First-principles data

When triclinic K4CoMo4O15 [P-1, no. 2] is calculated with r2SCAN+U, the shear modulus is 20.1 GPa, the Young's modulus is 52.2 GPa, the Poisson ratio is 0.30, the density is 3.72 g/cm³, the hydrostatic bulk modulus is 40.7 GPa and the universal anisotropy index is 0.35.
When tetragonal TmCoGa5 [P4/mmm, no. 123] is calculated with r2SCAN, the electrons per atom (filled shells, Tm 5d) is 2.6, the band centre from the Fermi level (filled shells, Tm 5d) is -3.15 eV, the electrons per atom (filled shells, Co 3d) is 8.0, the band centre from the Fermi level (filled shells, Co 3d) is -1.86 eV, the electrons per atom (filled shells, Ga 4s) is 1.0 and the band centre from the Fermi level (filled shells, Ga 4s) is -6.71 eV.
When monoclinic Ca3Pt2Sn4 [C2/m, no. 12] is calculated with r2SCAN, the states at Fermi level with spin-orbit coupling is 0.39 per eV per atom.
We ran r2SCAN+U on rhombohedral Pu7SiCl12 [R-3, no. 148] and found that its formation energy is -2.08 eV/atom.
We ran r2SCAN+U+rVV10 on FeBr2·4H2O [P21/c] and found that its field gradient Vzz (Fe) is 15.9 ×10²¹ V/m², its field gradient's asymmetry (Fe) is 0.35, its field gradient Vzz (Br) is 8.12 ×10²¹ V/m², its field gradient's asymmetry (Br) is 0.17, its quadrupole coupling size (Br) is 60.6 MHz and its highest NQR line (Br) is 30.4 MHz.
We ran r2SCAN on tetragonal SrRu2Ga2B [P4/mmm, no. 123] and found that its interband ε2 (3 eV) is 9.7 and its interband ε2 (5 eV) is 7.7.
We ran r2SCAN+rVV10 on tetragonal AcSbS [P4/nmm, no. 129] and found that its electrons per atom (filled shells, S 3p) is 4.6 and its band centre from the Fermi level (filled shells, S 3p) is -3.12 eV.
We ran r2SCAN on orthorhombic Ti2Pd8Ge [Immm, no. 71] and found that its nearest neighbours (Pd–Ge) is 2.38 Å, its nearest neighbours (Ti–Pd) is 2.68 Å and its nearest neighbours (Pd–Pd) is 2.69 Å.
We ran r2SCAN on triclinic CuSnF6 [P-1, no. 2] and found that its electron density of states mass is 17 m_e, its effective density of conduction states at 300 K is 1.8e+21 per cm³, its distance to the next conduction band of its spin is 2.16 eV, its hole mass is 13 m_e, its hole density of states mass is 12 m_e and its effective density of valence states at 300 K is 1.1e+21 per cm³.
When K3Bi2ScSe6 [C2/m] is calculated with r2SCAN+rVV10, the electron mass (along a) is 0.34 m_e, the electron mass (along b) is 0.35 m_e and the electron mass (normal to the ab plane) is 14 m_e.
We ran r2SCAN on monoclinic Ca3CuAl3 [C2/m, no. 12] and found that its states at the Fermi level per eV per atom of its element (Ca 3d) is 0.50, its states at the Fermi level per eV per atom of its element (Cu 3d) is 0.12 and its states at the Fermi level per eV per atom of its element (Al 3p) is 0.76.
We ran r2SCAN+U+rVV10 on monoclinic NiSbO2Cl [P21/m, no. 11] and found that its sizes of spin moments (with spin-orbit coupling, Ni) is 1.67 μB.
When AlTeBr [C2/m] is calculated with r2SCAN+rVV10, the mean Bader charge (Al) is 2.12 e, the mean Bader charge (Te) is -1.32 e and the mean Bader charge (Br) is -0.79 e.
When monoclinic Cs2Nb3O5Cl7 [C2/c, no. 15] is calculated with r2SCAN+rVV10, the elastic constant (C44) is 26.7 GPa, the elastic constant (C55) is 14.2 GPa, the elastic constant (C66) is 17.2 GPa, the elastic constant (C15) is 0.4 GPa, the elastic constant (C25) is -12.0 GPa and the elastic constant (C35) is -18.0 GPa.
We ran r2SCAN+U+rVV10 on tetragonal TiGeO3 [I4/m, no. 87] and found that its electrons per atom (filled shells, O 2p) is 4.9 and its band centre from the valence band top (filled shells, O 2p) is -3.40 eV.
When tetragonal RaCu2O2 [I41/amd, no. 141] is calculated with r2SCAN, the distance to the next valence band is 0.11 eV.
When tetragonal Zr5Al2Sn [I4/mcm, no. 140] is calculated with r2SCAN, the field gradient Vzz (Al) is -2.18 ×10²¹ V/m², the field gradient's asymmetry (Al) is 0.04, the quadrupole coupling size (Al) is 7.74 MHz, the highest NQR line (Al) is 2.32 MHz, the field gradient Vzz (Sn) is 0.84 ×10²¹ V/m² and the field gradient's asymmetry (Sn) is 0.19.
We ran r2SCAN on Mg2CoAuN [P4/mmm] (remark: metallic, and in good metals electrons carry most of the heat) and found that its bulk over shear modulus is 1.76, its longitudinal sound speed is 5.18 km/s, its transverse sound speed is 2.94 km/s, its mean sound speed is 3.27 km/s, its Debye temperature is 408 K and its minimum lattice thermal conductivity is 1.1 W/(m K).
We ran r2SCAN+U on monoclinic Co3Ti3Te2O16 [Cm, no. 8] and found that its electrons per atom (filled shells, Te 5p) is 1.2, its band centre from the valence band top (filled shells, Te 5p) is -6.34 eV, its electrons per atom (filled shells, O 2p) is 4.9 and its band centre from the valence band top (filled shells, O 2p) is -3.35 eV.
When orthorhombic HfZr2Ir3 [Immm, no. 71] is calculated with r2SCAN, the unscreened plasma energy of free electrons is 3.81 eV, the least unscreened plasma energy over polarisations is 2.58 eV, the lowest plasmon is 15.15 eV, the sunlight absorbed by an opaque piece is 45 %, the daylight through a 10 nm film is 21 % and the width of hyperbolic range is 0.00 eV.
When monoclinic BaCu3Ge2 [C2/m, no. 12] is calculated with r2SCAN, the field gradient Vzz (Ba) is -6.38 ×10²¹ V/m², the field gradient's asymmetry (Ba) is 0.38, the quadrupole coupling size (Ba) is 36.4 MHz and the highest NQR line (Ba) is 18.6 MHz.
We ran r2SCAN on L10 CrPt [P4/mmm, no. 123] and found that its shear modulus is 130 GPa, its Young's modulus is 319 GPa, its Poisson ratio is 0.23, its density is 14.4 g/cm³, its hydrostatic bulk modulus is 196 GPa and its universal anisotropy index is 0.41.
We ran r2SCAN on CaMg11Pd [C2/m] and found that its states at the Fermi level is 0.54 per eV per atom.
We ran r2SCAN on Mg4GaSn2 [I4/mmm] and found that its mean Bader charge (Mg) is 1.49 e, its mean Bader charge (Ga) is -1.58 e and its mean Bader charge (Sn) is -2.18 e.